Simulation summary

formula	symmetry	system	method	remark	result
bare RuAl(110)	-	adsorbed atomic S, coverage 1.00 per nm²	r2SCAN on r2SCAN+rVV10 geometries	-	work function with the adsorbate present 4.88 eV
a single Co adatom at a B step (with a triangular microfacet) of Co(0001)	-	-	transition-state theory on RPBE	the same calculation in r2SCAN+rVV10 missed its lab check on barriers	hop-over (roll-over) step-descent rate per path at 25 °C 0.50 s⁻¹; hop-over (roll-over) step-descent rate per path at 100 °C 190 s⁻¹; hop-over (roll-over) step-descent rate per path at 250 °C 160000 s⁻¹; hop-over (roll-over) step-descent rate per path at 400 °C 6.7e+06 s⁻¹
gaseous FeF(CO)4	-	name: tetracarbonylfluoroiron	r2SCAN-D4//ωB97X-D3(BJ)	not checked against measurements; a ground state's spin is unsure	adiabatic IP 9.00 eV
non-crystalline SiOₓ of composition x = 1.75 (Si40O70 cell)	-	reaction Si-O + HF → Si-F + H-O of one molecule with one Si-O bond, at one 1.65 Å bond picked for a low transition state, with the attacked Si bonded to 3 O and 1 Si, and the leaving O to 2 Si at an angle of 135° to the bond	r2SCAN+rVV10	not checked against measurements; the glass is a bond-switching model	encounter complex energy relative to the infinitely separated molecule and glass -0.53 eV
PdAl	P213	0.2 at.% excess Pd	RPBE + transition-state theory with r2SCAN vibrations	the same calculation in r2SCAN missed its lab check on diffusion in compounds	-d ln D/d(1/kBT) at 300 °C, D being the net-transport (not tracer) diffusivity of Pd 1.69 eV; log10 D_Pd (cm²/s) at 100 °C, net transport, not tracer -27.7; log10 D_Pd (cm²/s) at 300 °C, net transport, not tracer -19.8; log10 D_Pd (cm²/s) at 400 °C, net transport, not tracer -17.6
boron-doped wurtzite GaN (6.25% of cation sites)	-	stress-free, one quasi-random Ga45B3N48 cell	DFT-LDA	not checked against measurements	vL along c at constant D 8.31 km s⁻¹
Si segregant at the N-terminated Mo(110)/TiN(111) coincidence interface	-	one solute atom per 0.98 nm², matched at 14:13 surface cells, rotated by 0.8°, TiN strained by 0.2% and -2.7%	DFT (PBEsol)	not checked against measurements; an idealized interface, with no sites tried inside the TiN	E_seg,min (from a bulk Mo substitutional site, negative if bound) -0.22 eV
gaseous WI5⁺	-	singlet, cation of: tungsten pentaiodide	B2GP-PLYP-D3(BJ)//ωB97X-D3(BJ)	a ground state's spin is unsure; the ion may have a lower form	triplet energy relative to the singlet (without ZPE) 0.62 eV
IGZO (InGaZnO4)	P2/m, #10	O vacancy (V(O)), Ga and Zn ordered in rows, charge +2, on the O site with 1 Ga at 1.94 Å and 3 In at 2.21 to 2.23 Å, atom: In with 5 O at 2.10 to 2.21 Å, 2.4 Å from the defect	r2SCAN ΔSCF	such values missed their lab check, which had only other elements	In 3d BE shift referenced to the same crystallographic site in the pristine host 0.93 eV; In 3d binding energy minus its site-averaged value in the defect-free lattice 0.96 eV; initial-state In 3d binding-energy shift with respect to the corresponding site in the pristine crystal 1.00 eV; ΔEB(In 3d) due to final-state effects (vs. the same site in the pristine host) -0.07 eV
SiF2 adsorbed on Si-terminated hexagonal MoSi2(10-11)	-	-	detailed balance with unit sticking on r2SCAN+rVV10//rev-vdW-DF2	the same calculation in rev-vdW-DF2 missed its lab check on binding energies	log10(k_des/s⁻¹) at 200 °C -9.5; log10(k_des/s⁻¹) at 300 °C -5.0; log10(k_des/s⁻¹) at 400 °C -1.8
sapphire (alumina)	-	-	DFT (PBEsol)	-	on-site force constant of Al along the softest direction 19.0 eV/Å²; intermediate principal on-site spring constant k_mid of aluminum 21.7 eV/Å²; maximum principal value of the onsite force-constant tensor Φii of the aluminum atom 21.7 eV/Å²
single N-for-O substitution in an amorphous oxide with cation composition In:Ga:Zn = 2:2:1	-	at an O site originally bonded to Ga at 1.83 Å, Ga at 1.99 Å, In at 2.14 Å	DD-PBE0	a learned potential made the glass; not checked against measurements, and a related check on crystals missed; a single hole may be bound too weakly; one site in one model	effective electron–electron correlation energy U 0.78 eV
gas-phase dissociative electron attachment e⁻ + AlCpH → AlCp + H⁻	-	-	ωB97M-V//ωB97X-D3(BJ)	not checked against measurements	thermochemical threshold Eth(0 K) 0.27 eV
antiparallel bilayer of SnSe2 on GaSe sliding from AbbA BaC to AbbA CbA stacking	-	sites lettered from the bottom, anions in capitals, strained to a common lattice	HSE06-D3(BJ) on r2SCAN+rVV10 geometries	not checked against measurements	change in the electrostatic potential offset (upper vacuum plateau minus lower) 11.9 mV; switchable 2D polarization (half the absolute change in out-of-plane dipole moment per unit area) 0.053 pC/m
H-terminated Si(110) except at the reaction site	-	reaction SiH4(g) → SiH3* + H* (dissociative adsorption) at two top atoms that surface each other across a trough (bare Si and bare Si), 1.25 nm² cell	transition-state theory on r2SCAN+rVV10	this method missed its lab check on barriers; a barrierless path may exist	log10 of the reaction rate per free site in s⁻¹ from the gas at 1 Torr and 400 °C 3.6; log10 of the reaction rate per free site in s⁻¹ from the gas at 1 Torr and 600 °C 3.7; log10 of the reaction rate per free site in s⁻¹ from the gas at 1 Torr and 800 °C 3.8; log10 of the reaction rate per free site in s⁻¹ from the gas at 1 Torr and 1000 °C 3.9
Al	Fm-3m	slip by 1/2[1-10] on (111)	PBEsol on r2SCAN geometries	not checked against measurements	unstable stacking fault energy γ_usf with in-plane relaxation also allowed 169 mJ/m²
the reaction Ru(acac)(CO)* → Ru(CO)* + acac* on Ru(0001)	-	acac: acetylacetonate	harmonic transition-state theory on optB88-vdW//rev-vdW-DF2	the same calculation in rev-vdW-DF2 missed its lab check on barriers; DFT didn't follow the whole path	log10 of the rate constant of the forward reaction in s⁻¹ at 200 °C 1.5; log10 of the rate constant of the forward reaction in s⁻¹ at 300 °C 3.2; log10 of the rate constant of the forward reaction in s⁻¹ at 400 °C 4.3; log10 of the reverse rate coefficient in s⁻¹ per surface site at 300 °C, for unit coverages of the reacting species 6.8
Si_Hf in an MIM capacitor (monoclinic HfO2(010) dielectric, Mo(110) electrodes, 5.6 extra O/nm²)	-	3.1 Å from the electrode's outer plane at interface 1, in the monoclinic HfO2, at a site bonded to 7 O, 9.4×10¹³ per cm²	DFT (PBEsol)	one site in one model; includes another atom's leaving its site	electron transfer to the electrode from the defect (QTAIM/Bader), number of electrons -0.10; Bader effective charge of the Si atom (negative = electrons gained) 3.18 e
pair of neutral Mn and Bi atoms in vacuum	-	lowest electronic state found, classical scattering by the repulsive part of the potential, by centre-of-mass energy	scalar-relativistic r2SCAN	not checked against measurements	momentum-transfer cross section at 100 eV 4.95 Å²; momentum-transfer cross section at 300 eV 3.08 Å²; momentum-transfer cross section at 1000 eV 1.68 Å²; momentum-transfer cross section at 3000 eV 0.915 Å²
CH3I* → CH3* + I* on Cu(111)	-	-	RPBE//rev-vdW-DF2	-	ETS − E(gas-phase reactant) 0.88 eV
fluorinated monoclinic HfO2(001), with 7.6 bridging F per nm²	-	etch step HBr(g) → Br (on 1 Hf) + H (on 1 O) (HBr splitting its H-Br bond, starting over Hf and O), 1.06 nm² cell	rev-vdW-DF2//r2SCAN+rVV10	not checked against measurements; the surface is metastable, as it has a lower form	binding energy of the reactant on the surface before reaction (negative if bound) -0.48 eV; reaction energy relative to the separated reactants -1.17 eV
glassy Ga2O3	-	O atom (neighbours Ga at 1.86 Å (which has 5 O), Ga at 1.88 Å (4 O), Ga at 1.90 Å (5 O)), defect-free, quenched sample 4, rearranged to a lower form, 1 eV broadening, energy scale calibrated to ZnO's measured peak	r2SCAN with a full core hole	not checked against measurements; a learned potential made the glass	O K-edge absorption cross section at the 1st of 3 peaks 0.85 Mb; X-ray absorption cross-section σ at the 2nd of 3 O K-edge peaks 1.39 Mb; photoabsorption cross-section σ at the 3rd of 3 O K-edge peaks 0.60 Mb
rhodium (Rh)	Fm-3m, #225	Co diffusing by the vacancy mechanism, on Rh's site, paired with a vacancy of Rh	RPBE on r2SCAN geometries	not checked against measurements	migration barrier in all three dimensions 1.49 eV; E_saddle,max (solute hops) − E_min (solute–vacancy pair) 1.16 eV; solute–vacancy binding enthalpy at 0 K (positive when the pair is bound) 0.03 eV
scandium-doped wurtzite GaN (8.33% of cation sites)	-	(0001) film at -3% biaxial strain, one quasi-random Ga44Sc4N48 cell	DFT-LDA	the same calculation in r2SCAN+rVV10 missed its lab check	in-plane optical dielectric constant (perpendicular to c) 5.62; electronic dielectric constant along [0001] 6.01
model native oxide of Mo: a-MoO3, 4.1 OH nm⁻²	-	reaction [C4H9S]* + MoCl5 → Cl* + [C4H9S]MoCl4 at a full inhibitor layer of butanethiol (bound by BuSH + OH* → C4H9S* + H2O; 4.1 per nm²), less one molecule per cell,, 1.46 nm² cell, gas at 10 Pa	transition-state theory on r2SCAN+rVV10	not checked against measurements; a structure isn't fully relaxed; one patch of a glass that a learned potential made; other bonds change too; with estimated vibrations	log10 of net reaction events per site per second at 250 °C, disregarding competing reactions 0.3; log10 of net reaction events per site per second at 400 °C, disregarding competing reactions 0.0; log10 of net reaction events per site per second at 550 °C, disregarding competing reactions -0.1
amorphous SiO2 with 4.1 OH per nm²	-	reaction O-H* + Mo(C6H6)2 → O-Mo(C6H6)(C6H6·H)*, 1.45 nm² cell	HSE06-D3(BJ)//r2SCAN+rVV10	not checked against measurements; a structure isn't fully relaxed; one patch of a glass that a learned potential made; the slab has a lower form	ΔE, separated reactants → adsorbed products, annealed surface -0.91 eV
gas-phase dissociative electron attachment e⁻ + Sn(NHMe)(NEtMe) → Sn(NEtMe)⁻ + NHMe	-	-	PBE0-D3(BJ)//ωB97X-D3(BJ)	not checked against measurements	thermochemical threshold Eth(0 K) 2.05 eV
gas-phase oxidative addition Ru(C2H5)Cp(CO) + SiH2Cl2 → RuH(SiHCl2)(C2H5)Cp(CO)	-	-	ωB97X-D3(BJ)	the bond is only partly broken in the product	Si–H distance in the product (broken bond) 1.91 angstrom; Mayer bond order (MBO) of the cleaved Si–H bond in the product 0.28; new Ru–Si bond length in the product 2.31 angstrom; MBO of the newly formed Ru–Si bond in the product 0.85; new Ru–H bond length in the product 1.60 angstrom; MBO of the newly formed Ru–H bond in the product 0.62
transition state of the gas-phase reaction Ru(EtCp)2 + C6H5OH → Ru(OC6H5)(EtCp) + EtCpH	-	singlet path; second reactant: a molecular model of a phenolic hydroxyl; surface modeled: an oxidised carbon mask, or a resist; EtCpH: 1-ethylcyclopentadiene	ωB97X-D3(BJ)	-	interatomic distance R(H-C) of the incipient bond 1.32 angstrom; Mayer bond order (MBO) of the H–C bond being formed 0.57
wurtzite Zn0.67Mg0.33O with scandium substituted on 4.17% of cation sites and a compensating cation-vacancy concentration of 2.08% of cation sites	-	stress-free, one quasi-random Zn29Mg16Sc2O48 cell, single domain	DFT (r2SCAN)	not checked against measurements; functionals disagree widely	piezoelectric tensor component e33 1.93 C/m²
aqueous cleavage of the Si-O bond of Si(CH2Cl)(OH)2-OSiH3 (a cluster model of a low-k film or a silane's monolayer) by OH⁻	-	3 further explicit waters, etchant at 1 mol/L, associative path	ωB97M-V/C-PCM//B3LYP-D4	this method missed its lab check	complexation free energy at 25 °C (reactant complex minus separated reactants) -16.7 kJ mol⁻¹; Gibbs free energy of the first transition state (Si-O bond formation and H transfer) relative to the separated reactants at 25 °C 34.3 kJ mol⁻¹; Gibbs energy of the addition intermediate at 25 °C measured from the isolated reactants -0.6 kJ mol⁻¹; free energy of the second transition state (Si–O bond breaking) relative to the isolated reactants at 25 °C 24.9 kJ mol⁻¹; free energy of the product complex with respect to the isolated reactants at 25 °C -22.8 kJ mol⁻¹
amorphous In-Ga-Zn oxide (In:Ga:Zn = 5:1:6)	-	O atom (bonded to 1 In, 1 Ga and 1 Zn at 1.79 to 2.11 Å), defect-free, quenched sample 2	r2SCAN with semicore states	such values missed their lab check; a learned potential made the glass	nuclear quadrupole coupling constant C_Q of ¹⁷O 3.19 MHz